Calculated properties

Compound & Symmetry & Functional & Remark & Result \\
\hline
TaIrGe & No. 216 & DFT (r2SCAN) & - & CBM effective mass 0.30 mₑ \\
NiPdVSe4 & Imma & DFT (r2SCAN) & - & per-atom electron population of the occupied Ni(3d) states 8.6; E$_{F}$-referenced center of mass of the occupied Ni 3d partial DOS -2.43 eV; per-atom electron population of the occupied Pd(4d) states 9.1; E$_{F}$-referenced center of mass of the occupied Pd 4d partial DOS -2.73 eV; per-atom electron population of the occupied V(3d) states 3.7; E$_{F}$-referenced center of mass of the occupied V 3d partial DOS -1.86 eV \\
Ca$_{3}$(SO$_{4}$)$_{3}$·2H$_{2}$O & No. 5 & hybrid DFT (HSE06) & - & calculated minimum direct band gap 7.88 eV; calculated energy gap including spin-orbit interaction 7.88 eV \\
YHfCu$_{6}$ & No. 25 & DFT (r2SCAN) & - & volume-normalized absorption cross section of a small nanosphere in water (400–700 nm) 21 μm²/μm³; volume-normalized absorption cross section of a small nanosphere in water (700–1350 nm) 5.7 μm²/μm³ \\
ScRuSn$_{2}$ & No. 139 & DFT (r2SCAN) & - & E$_{form}$ -0.41 eV atom⁻¹ \\
Cs$_{2}$NaVS$_{4}$ & No. 11 & r2SCAN+rVV10 shifted to the HSE06 gap & - & refractive index n (λ → ∞) 2.15; ε$_{∞}$ 4.60; n at 589 nm 2.36; optical birefringence (λ → ∞) 0.036; birefringence Δn at 589 nm 0.050; direct absorption onset at α = 1 μm⁻¹ 2.70 eV \\
La$_{3}$AuGeS$_{7}$ & No. 173 & DFT (r2SCAN) & - & E(VB) − E(VB−1) 0.00 eV \\
CoSbO$_{4}$ & No. 65 & r2SCAN+U & - & mean Co Bader volume 7.4 Å^3; mean Sb Bader volume 8.8 Å^3; mean O Bader volume 11.2 Å^3 \\
SrBiO$_{3}$ & No. 15 & DFT (r2SCAN) & - & convex hull distance ΔE$_{hull}$ 14 meV/atom; cohesive energy of the solid 4.50 eV atom⁻¹; theoretical density 7.33 g cm⁻³; formation energy with SOC -1.885 eV atom⁻¹ \\
Cr$_{4}$Mn$_{2}$Al$_{3}$C$_{3}$ & No. 15 & DFT (r2SCAN) & - & max. atomic-sphere spin moment m$_{s}$ 2.53 μ_B; energy of the lowest competing magnetic order relative to the lowest altermagnetic order -54 meV per magnetic atom \\
AgGa$_{2}$ & No. 140 & DFT (r2SCAN) & - & interband contribution to ε$_{2}$ at 0.5 eV 127; interband contribution to ε$_{2}$ at 0.75 eV 72; interband contribution to ε$_{2}$ at 1 eV 56; interband contribution to ε$_{2}$ at 1.25 eV 47; interband contribution to ε$_{2}$ at 1.5 eV 35; interband contribution to ε$_{2}$ at 2 eV 23 \\
Zr2Ga & P-62m & DFT (r2SCAN) & metallic, and in good metals electrons carry most of the heat & ratio of bulk to shear moduli (K/G) 1.95; longitudinal sound velocity 5.26 km/s; v$_{t}$ 2.91 km/s; mean sound velocity v$_{m}$ 3.24 km/s; Debye temperature (Θ$_{D}$) 351 K; minimum lattice thermal conductivity κ$_{min}$ 0.82 W/m·K \\
Y$_{3}$PdCu$_{2}$ & No. 65 & DFT (r2SCAN) & - & per-atom electron population of the occupied Y(4d) states 2.2; E$_{F}$-referenced center of mass of the occupied Y 4d partial DOS -2.10 eV; per-atom electron population of the occupied Pd(4d) states 9.3; E$_{F}$-referenced center of mass of the occupied Pd 4d partial DOS -3.43 eV; per-atom electron population of the occupied Cu(3d) states 9.7; E$_{F}$-referenced center of mass of the occupied Cu 3d partial DOS -3.14 eV \\
Sc$_{3}$MoRu$_{4}$ & No. 166 & DFT (r2SCAN) & - & per-atom electron population of the occupied Sc(3d) states 1.8; E$_{F}$-referenced center of mass of the occupied Sc 3d partial DOS -2.16 eV; per-atom electron population of the occupied Mo(4d) states 5.0; E$_{F}$-referenced center of mass of the occupied Mo 4d partial DOS -3.15 eV; per-atom electron population of the occupied Ru(4d) states 7.4; E$_{F}$-referenced center of mass of the occupied Ru 4d partial DOS -2.32 eV \\
Sc$_{2}$Pd$_{2}$Ga & No. 71 & DFT (r2SCAN) & - & L* (CIELAB colour) 73; CIELAB a* (+ red, − green) 5; CIE 1976 b* coordinate 7; C* (CIELAB color) 8 \\
Cu$_{3}$Bi & No. 221 & DFT (r2SCAN) & - & L* (CIELAB colour) 82; CIELAB a* (+ red, − green) 0.00; CIE 1976 b* coordinate -1; C* (CIELAB color) 1 \\